DFT results

Task: estimate the r2SCAN result for the (11-20) surface of CrTi2MoN4 (space group P3m1) (7.0 Å film) (remark: doubtful: the average over energy may be far from the value at the Fermi level itself, and can even change the other way).
Answer: electronic density of states near the Fermi level (within about 0.2 eV) 0.559 states/eV per atom

Task: estimate the r2SCAN result for Zn substituting for Co in CoOsF6 (space group R-3) (1 in 4) (remark: doubtful: two programs disagree under PBEsol).
Answer: ΔE_sub -1.42 eV